Q: What does r2SCAN meta-GGA give for Y at the La position (13-fold site) in CoLa6Te2 (P31m) (site fraction 1/18) (remark: doubtful: the cells may differ in a second way, such as a distortion that only some of them made, so their differences needn't come from the stated change)?
A: The substitution energy is 0.35 eV.

Task: estimate the HSE06 hybrid DFT result for Hf at the La position in Cu2La2O5 (Pbam) (site fraction 1/8).
Answer: density of states within about 0.4 eV of the Fermi level 0.199 states/eV per atom

Task: estimate the DFT-LDA result for Al4GaCu7 (P-1).
Answer: density of states within about 0.4 eV of the Fermi level 0.228 states/eV per atom

Task: estimate the r2SCAN meta-GGA result for a (11-20) slab of TiZrB4 (P6/mmm) (slab thickness = 7.7 Å).
Answer: density of states within about 0.2 eV of the Fermi level 0.407 states/eV per atom

Task: estimate the r2SCAN meta-GGA result for CaMg2Zn9 (C2/m).
Answer: volume 16.5 Å³/atom

Q: What does optB88-vdW give for a (101) slab of MoNbN (P4/nmm) (slab thickness = 11.4 Å) (remark: doubtful: it includes the strain energy of another functional's geometry)?
A: The surface energy is 3.39 J/m2.

Q: What does DFT (PBEsol) give for WCr4 (I4/m)?
A: The elastic constant C33 is 514.7 GPa, the elastic constant C44 is 104.3 GPa, the Poisson's ratio (Hill average) is 0.308, the longitudinal speed of sound in a polycrystal is 6.500 km/s, the transverse speed of sound in a polycrystal is 3.425 km/s and the elastic Debye temperature is 495.8 K.

Q: What does r2SCAN+D3(BJ) give for a 2D sheet of SnGeSb4Te8 (Pm) (1-layer)?
A: The calculated smallest direct gap is 0.488 eV.